PET-OMAD-S (machine-learned potential) run on InSc2Y3N6 [No. 25] finished: bulk modulus = 171 GPa